{"formula": "NbPCl₁₀", "sg": "P1̄, #2", "xc": "r²SCAN+rVV10", "rigidity modulus [GPa]": 7.0, "elastic modulus [GPa]": 17.6, "Poisson coefficient": 0.26, "calculated density [g/cm³]": 2.57, "bulk modulus B [GPa]": 12.2, "universal anisotropic index": 0.35}
{"formula": "WAlInO₆", "sg": "P3̄1c, #163", "xc": "r2SCAN", "minimum aluminum–oxygen bond distance d_min [angstrom]": 1.90, "minimum tungsten–oxygen bond distance d_min [angstrom]": 1.91, "minimum indium–oxygen bond distance d_min [angstrom]": 2.19}
{"formula": "AlYbCsTe₃", "sg": "Cmcm, #63", "xc": "r²SCAN+rVV10", "mean atomic volume [Å3/atom]": 36.6}
{"formula": "Nb10Si6C", "sg": "P-31m", "xc": "r2SCAN", "remark": "metallic, and in good metals electrons carry most of the heat", "Wiedemann–Franz electronic thermal conductivity at 300 K [W m⁻¹ K⁻¹]": 16, "ratio of bulk to shear moduli (K/G)": 1.67, "longitudinal wave speed cL [km/s]": 7.34, "transverse elastic wave velocity vt [km/s]": 4.24, "Debye-averaged speed of sound [km/s]": 4.71, "Debye temperature θD [K]": 564, "lower limit of lattice thermal conductivity [W m⁻¹ K⁻¹]": 1.4}
{"formula": "Ga₂PdMgSr", "sg": "Imm2, #44", "xc": "r2SCAN", "R(450 nm) [%]": 59, "R(550 nm) [%]": 64, "R(633 nm) [%]": 61, "R(650 nm) [%]": 62}
{"formula": "Ge₁₃Si₁₈P", "sg": "Pm, #6", "xc": "r2SCAN", "mean atomic volume [Å3/atom]": 21.0}
{"formula": "AlNiON", "sg": "P4/nmm, #129", "xc": "r2SCAN", "L*": 67, "colour parameter a*": -8, "yellowness (b*)": 6, "metric chroma C*ab": 10}
{"formula": "VFe2Pt3", "sg": "P4/mmm", "xc": "r2SCAN", "total DOS at the Fermi energy calculated with SOC [per eV per atom]": 0.50, "cohesive energy Ec including the spin-orbit interaction [eV per atom]": 5.31}
{"formula": "Co₃CrTa₂", "sg": "R3̄m, #166", "xc": "r2SCAN", "EFG Vzz (Ta) [×10²¹ V/m²]": -2.87, "asymmetry parameter of the electric field gradient at Ta": 0.00, "unsigned quadrupole coupling constant (QCC) of Ta [MHz]": 220, "highest ν_NQR(Ta) [MHz]": 47.1, "EFG Vzz (Cr) [×10²¹ V/m²]": -1.85, "asymmetry parameter of the electric field gradient at Cr": 0.00}
{"formula": "Sr2MnNbO6", "sg": "C2/m", "xc": "r²SCAN+U shifted to the HSE06 gap", "n (λ = 589 nm, E nearly ⊥ ab)": 2.11, "589 nm refractive index along an indicatrix axis inclined at 9° to a": 2.24, "refractive index nb at 589 nm": 2.26}
{"formula": "HfFeTl₂O₆", "sg": "R3, #146", "xc": "r²SCAN+U", "per-atom electron population of the occupied Hf(5d) states": 1.7, "EF-referenced center of mass of the occupied Hf 5d partial DOS [eV]": -5.01, "per-atom electron population of the occupied O(2p) states": 5.0, "EF-referenced center of mass of the occupied O 2p partial DOS [eV]": -3.85}
{"formula": "Bi₅Ba₄As₂", "sg": "P2/m, #10", "xc": "r²SCAN+rVV10", "plasma frequency [eV]": 3.69, "√⟨v_F²⟩ [×10⁵ m/s]": 6.93, "ρ0 × λ [×10⁻¹⁶ Ω m²]": 27.8, "minimum unscreened plasma frequency [eV]": 2.58, "plasma frequency along the direction where it is highest [eV]": 5.01, "ρ × λ (best axis) [×10⁻¹⁶ Ω m²]": 17.9}
{"formula": "C₁₆H₆O₈Zn₂", "sg": "C2/c, #15", "xc": "r²SCAN+SOC", "SOC-induced valence-band spin splitting [meV]": 0.00, "valence-band linear Rashba/Dresselhaus spin-splitting coefficient [eV Å]": 0.00, "SOC-induced conduction-band spin splitting [meV]": 0.00, "coefficient α of the linear-in-k spin splitting in the conduction band [eV Å]": 0.00}
{"formula": "Al₄Pd₅Ti", "sg": "P4/mmm, #123", "xc": "r2SCAN", "bulk elastic modulus [GPa]": 169}
{"formula": "Zn₃Au₂PtHf₃", "sg": "P6̄2m, #189", "xc": "r2SCAN", "worst-axis ρ0λ [×10⁻¹⁶ Ω m²]": 52.9}
{"formula": "In₅AuSc₆", "sg": "Cmmm, #65", "xc": "r2SCAN", "mean atomic volume [Å3/atom]": 21.7}
{"formula": "YbYS3", "sg": "Cmcm", "xc": "r2SCAN", "VB1–VB2 splitting in the spin channel of the VBM [eV]": 0.00}
{"formula": "TlMgFe2Cl8", "sg": "P-1", "xc": "r²SCAN+U+rVV10", "computed bandgap [eV]": 0.00}
{"formula": "Sc₃Te₄", "sg": "Pbam, #55", "xc": "r²SCAN+rVV10", "11 component of the elastic stiffness tensor in Voigt notation [GPa]": 81.8, "12 component of the elastic stiffness tensor in Voigt notation [GPa]": 28.4, "13 component of the elastic stiffness tensor in Voigt notation [GPa]": 29.0, "22 component of the elastic stiffness tensor in Voigt notation [GPa]": 85.6, "23 component of the elastic stiffness tensor in Voigt notation [GPa]": 26.2, "33 component of the elastic stiffness tensor in Voigt notation [GPa]": 87.7}
{"formula": "CoK₂O₃", "sg": "Cmcm, #63", "xc": "r²SCAN+U shifted to the HSE06 gap", "static refractive index n(0)": 2.03, "electronic contribution to the dielectric constant": 4.11, "refractive index at a wavelength of 589 nm": 2.22, "birefringence Δn at long wavelengths": 0.253, "birefringence Δn at 589 nm": 0.395, "direct absorption onset at α = 1 μm⁻¹ [eV]": 2.60}
{"formula": "ZrGeTeSe₃", "sg": "Cmc2₁, #36", "xc": "r²SCAN+rVV10", "EFG Vzz (Zr) [×10²¹ V/m²]": -3.38, "asymmetry parameter of the electric field gradient at Zr": 0.23, "unsigned quadrupole coupling constant (QCC) of Zr [MHz]": 14.4, "highest ν_NQR(Zr) [MHz]": 4.27, "EFG Vzz (Ge) [×10²¹ V/m²]": -12.5, "asymmetry parameter of the electric field gradient at Ge": 0.07}
{"formula": "In₉Fe₂Ba", "sg": "P6/mmm, #191", "xc": "r2SCAN", "mean atomic volume [Å3/atom]": 24.5}
{"formula": "Fe₄ZrSb", "sg": "F4̄3m, #216", "xc": "r2SCAN", "mean atomic volume [Å3/atom]": 14.8}
{"formula": "FeMn₂Nb₃", "sg": "P4/mmm, #123", "xc": "r2SCAN", "remark": "metallic, and in good metals electrons carry most of the heat", "ratio of bulk to shear moduli (K/G)": 2.48, "longitudinal wave speed cL [km/s]": 6.16, "transverse elastic wave velocity vt [km/s]": 3.15, "Debye-averaged speed of sound [km/s]": 3.53, "Debye temperature θD [K]": 433, "lower limit of lattice thermal conductivity [W m⁻¹ K⁻¹]": 1.2}